Compound & Symmetry & Method & Result \\
\hline
Cu2AgZn & P4/mmm & PET-OMat-S (machine-learned potential) & C44 63.33 GPa; VRH Poisson's ratio 0.389; longitudinal sound velocity vl (polycrystalline) 4.050 km s⁻¹; transverse acoustic velocity vT in polycrystalline form 1.728 km s⁻¹; ΘD (elastic) 241.9 K \\
AgCd2InSe4 & I-42m & GGA-PBEsol & G_VRH 14.88 GPa; Hill Young's modulus EH 40.82 GPa; C11 64.51 GPa; C12 47.51 GPa; C13 47.15 GPa; C33 63.76 GPa \\